DFT results

Within r2SCAN+SOC, a (001)-oriented surface of Al4 Cu1 Pt1 (C2/m) (21.1 Å thick film) is found to have a density of states N(E) averaged over approximately E_F ± 0.2 eV of 0.353 states/eV per atom.
The (10-10) surface of Sc6PtTe2 (P-62m) (6.7 Å film) was studied in LDA, where its density of states N(E) averaged over approximately E_F ± 0.2 eV equals 1.400 states/eV per atom.
Within r2SCAN, the (10-10) surface of CoSn (P63/mmc) (6.7 Å film) is found to have a density of states N(E) averaged over approximately E_F ± 0.2 eV of 0.879 states/eV per atom.
Within MS-B86bl, the (001) surface of Au3Ag2In2 (P-1) (6.6 Å film) (remark: doubtful) is found to have a density of states N(E) averaged over approximately E_F ± 0.2 eV of 0.369 states/eV per atom.
Mo1 Nb1 S3 Se1 (Pm) was studied in r2SCAN, where its density of states N(E) averaged over approximately E_F ± 0.2 eV equals 0.523 states/eV per atom.
Ca1 Co1 Ge2 Ni1 (I-4m2) was studied in r2SCAN+rVV10, where its density of states N(E) averaged over approximately E_F ± 0.2 eV equals 0.440 states/eV per atom, its spin polarization near E_F equals 16.06 % and its maximum local spin moment equals 1.073 μB.
Within HSE06, the (010) surface of Mg3Ag3Zn2 (Immm) (11.2 Å film) (remark: doubtful) is found to have a density of states N(E) averaged over approximately E_F ± 0.2 eV of 0.222 states/eV per atom.
Within HSE06, the (11-20) surface of MgSc2O (R3m) (4.8 Å film) is found to have a density of states N(E) averaged over approximately E_F ± 0.2 eV of 0.811 states/eV per atom.